First-principles data

PBEsol on r2SCAN geometries predicts that Ir on W's site in WN (Pm-3m) (rich limits set by the pure elements or spontaneous vacancies, ignoring other compounds) (remark: not checked against measurements) has a solution energy of Ir under W-rich conditions, relative to bulk Ir of 2.22 eV and a solution energy of Ir under N-rich conditions, relative to bulk Ir of 1.12 eV.

rev-vdW-DF2 gives an ordered monolayer of the carboxylic acid C13H23F3O2 (R-COOH → RCOO* + ½ H2, R = 12,12,12-trifluorododecyl) on pristine (100) face of TiN (3.74 × 10¹⁴ molecules/cm², 1 per cell) (remark: this kind of calculation missed its lab check; such changes were mostly too negative) an overlayer-induced change in work function ΔW of 0.97 eV.

transition-state theory on PBEsol with r2SCAN+rVV10's prefactor gives a single Zn adatom on 1L-WSe2 (remark: the same calculation in r2SCAN+rVV10 missed its lab check on barriers; only a scale, as the barrier is under 3 kT) a hopping rate per path in the easiest direction at 25 °C of 1.3e+11 s⁻¹, a hopping rate per path in the easiest direction at 100 °C of 1.7e+11 s⁻¹, a hopping rate per path in the easiest direction at 250 °C of 2.5e+11 s⁻¹ and a hopping rate per path in the easiest direction at 400 °C of 3e+11 s⁻¹.

r2SCAN + transition-state theory with a kT/h prefactor predicts that a near-interface Ga dangling bond with three N back-bonds at SiO2 on both polar faces of Al0.25Ga0.75N (0.6 Å into the Al0.25Ga0.75N from interface 1, the metal face, (0001), of Al0.25Ga0.75N against SiO2, total charge 0, reaction: Ga-H → bare Ga + H on a nearby anion) (remark: one path at one site in one model; not checked against measurements) has a common logarithm of the forward rate coefficient in s⁻¹, with zero-point correction, at 125 °C of -11.7 and a common logarithm of the forward rate coefficient in s⁻¹, with zero-point correction, at 400 °C of -1.4.

DD-PBE0 on r2SCAN geometries gives one excess Rh atom in hydrogenated a-SiCN at 21 at.% H (Fermi energy at midgap) (remark: not checked against measurements; the glass is a bond-switching model; no lower charge was tried; the guest binds to a flaw of the glass in some cells) a lowest-energy charge state of -1 e.

DFT (r2SCAN) predicts that antimony interstitial migration in zinc blende GaAs (path: the lowest for long-range travel, charge +1) has a diffusion energy barrier of 0.91 eV.

r2SCAN+rVV10 on rescaled r2SCAN geometries predicts that an interstitial phosphorus atom (P_i) in Ta (#229) (P2 partial pressure of 1 bar, provided no compound precipitates) (remark: not checked against measurements; beyond the dilute limit, so only a formal value) has a log₁₀ ceq (dissolved P atoms per host atom, T = 100 °C) of 8.2, a log₁₀ ceq (dissolved P atoms per host atom, T = 400 °C) of 2.5 and a log₁₀ ceq (dissolved P atoms per host atom, T = 800 °C) of -0.1.

r2SCAN ΔSCF on r2SCAN+rVV10 geometries gives a surface N atom (bonded to 2 Si, and to C of the adsorbate; 0.3 Å below the adsorbate-free surface's top heavy atom) beside reacted dicobalt hexacarbonyl tert-butylacetylene (split into C12H9Co2O6 (on N and Si) and H (on N)) on bare (0001)-oriented β-Si3N4 surface (surface coverage 0.67 nm⁻²) (remark: its lab check passed, but had no case like this; the surface is metastable, as it has a lower form; other products may be lower) a N 1s binding energy (referenced to the vacuum level of the adsorbate-free surface, calibrated to one measured line) of 403.47 eV, a N 1s relative binding energy (substrate line set to zero) of 0.83 eV, a N 1s BE shift from the substrate line (initial-state part only) of 0.83 eV and a screening component of the substrate-referenced nitrogen 1s binding-energy shift of 0.00 eV.

harmonic transition-state theory on rev-vdW-DF2 predicts that the dissociation of adsorbed CH3CH2O into adsorbed CH3CHO and H on Pt(111) (remark: this method missed its lab check on barriers) has a log10 kf(200 °C) in s⁻¹ of 12.6, a log10 kf(300 °C) in s⁻¹ of 12.7, a log10 kf(400 °C) in s⁻¹ of 12.8 and a log10 of the site-normalized backward rate constant in s⁻¹ at unit coverages, 300 °C of 8.3.

ωB97M-V//ωB97X-D3(BJ) gives the gas-phase dissociative electron attachment e⁻ + Pt(MeCp)HMe2 → PtHMe2 + MeCp⁻ (remark: not checked against measurements) a 0 K thermochemical threshold energy of 1.76 eV.

LC-ωPBE-D3(BJ)/SMD//B3LYP-D4 gives the aqueous cleavage of the Si-H bond of Si-H on the dimer of a nine-atom cage cut from Si(100) and capped with H (a cluster model of silicon) by HF with H3O⁺ (extra explicit H2O: 3, etchant: 1 mol/L, preassociated, pathway: direct, no adduct) (remark: this method missed its lab check) a G(reactant complex) − G(separated reactants) at 25 °C of 25.9 kJ/mol and a free energy barrier measured from the isolated reactants at 25 °C for forming Si–F and breaking Si–H with H transfer of 145.4 kJ/mol.

HSE06 ΔSCF on r2SCAN geometries predicts that an oxygen–titanium defect pair (O_i–Ti_Zr) in monoclinic ZrO2 (#14) (charge +2, atom: O with 2 O at 1.46 to 1.48 Å, 1 Ti at 2.22 Å and 1 Zr at 2.69 Å, part of the defect) (remark: such values missed their lab check) has an O 1s core-level shift with respect to the site-averaged pristine bulk value of 5.90 eV.